Simulation summary

formula, space group, case, method, remark, result
Nb1 S4 Se2 Sn2, C2/m, -, rVV10, -, E_form -0.58 eV atom⁻¹
Y3TiGa12, P4/mmm, -, AM05, -, average DOS within approximately ±0.4 eV of the Fermi level 0.418 states/eV per atom
Al1 Pt3, I4/mcm, "Ni dopant on a Pt site (site 1 of 2), 1/24 substitution", PET-OMat-S (machine-learned potential), -, substitution energy 0.36 eV
Cd3Zn4Te7, P1, "Bi substituting for Cd (site 2 of 3), 1 in 6", r²SCAN, -, unit-cell parameter a 4.434 Å; length of lattice vector b 7.690 Å; c 13.70 Å; average bond length at the dopant site (4 nearest neighbors) 3.121 Å; lattice volume change on a per-atom basis 1.531 %
In1 Ni1 Pd1 Zn1 (110), F-43m, t_film = 10.9 Å, HSE06, -, average DOS within approximately ±0.2 eV of the Fermi level 0.374 states/eV per atom
As2 Ni1 Sr1 V1, I-4m2, "neutral interstitial H, 25-atom simulation cell", r²SCAN, -, largest host-atom relaxation distance 0.179 Å
Ge3 Pd1 Pt7 Si5, Pm, "neutral antisite Pd on the Ge sublattice (next to 2 Ge, 2 Pd and 4 Pt), 32-atom cell, μi = μi(pure element)", PBEsol, -, ΔEf 0.34 eV
Ba1 Cu2 Ga5, Immm, -, r2SCAN+SOC, doubtful: it includes the strain energy of another functional's geometry, E_form -0.30 eV atom⁻¹
Al1 Co2 Si1 (110), P4/mmm, t_film = 7.6 Å, PBEsol, -, nearest-neighbor distance averaged over all atoms 2.345 Å; film thickness (nucleus to nucleus) 6.054 Å; shortest interatomic contact 2.253 Å
Al1 Ti8 (001), I4/mmm, t_film = 7.9 Å, HSE03, -, work function Φ 3.83 eV
C1 Hf4 N5 Zr2 (010), C2/m, t_film = 14.5 Å, r²SCAN, -, average DOS within approximately ±0.2 eV of the Fermi level 0.356 states/eV per atom
Pt5 Rh1 (100), Cmmm, t_film = 3.9 Å, PET-MAD-S 1.6 (machine-learned potential), -, E_surf 2.19 J/m^2
In3 Zr1, -, "film with its surfaces parallel to the (100) planes, film thickness ~11 Å", WC, -, average DOS within approximately ±0.2 eV of the Fermi level 0.739 states/eV per atom
Mo3 Nb1 S2 Se6, P3m1, "neutral vacancy on the Mo sublattice (site 3 of 3), 36-atom simulation cell", HSE06, -, average DOS within approximately ±0.4 eV of the Fermi level 0.270 states/eV per atom
Mo8 Nb1 (110), I4/mmm, t_film = 20.0 Å, LDA, doubtful: it includes the strain energy of another functional's geometry, E_surf 3.38 J/m^2
Cd3 Hg3 Mg1 S7, P1, "Cu dopant on a Cd site (site 1 of 3), 1/6 substitution", HSE06, -, calculated HOMO-LUMO gap 0.000 eV